Na3BrI2 (110) (space group I4/mmm), film thickness 12.6 Å by hybrid DFT (HSE06) → computed VBM–CBM gap 4.83 eV
GaAlAsSb (010) (space group Pmm2), film thickness 6.3 Å by DFT (r2SCAN) → ionization potential (IP) 4.97 eV
Y2S2Se (space group Immm), Cl incorporated on the S sublattice, 1 of 14 replaced by r2SCAN+D3(BJ)-ATM (remark: doubtful: it includes the strain energy of another functional's geometry) → substitution energy E_sub 0.52 eV
Hf5Fe4Ga (space group P4/mmm) by DFT (PBEsol) → average volume per atom 15.5 Å3/atom
CaPuO4 (11-20) (space group R-3m), film thickness 5.8 Å by DFT (PBEsol) → magnetic moment 0.33 μB/atom
CaZnIn (space group P-62m) by hybrid DFT (HSE06) → density of states within about 0.2 eV of the Fermi energy 0.446 states/eV per atom
YAu4Sn (101) (space group P4/mmm), film thickness 13.5 Å by hybrid DFT (HSE06) → density of states within about 0.2 eV of the Fermi energy 0.320 states/eV per atom
MnRhNiGa (space group F-43m), (110) surface, 6.2 Å film by DFT (r2SCAN) → E_surf 1.81 J/m^2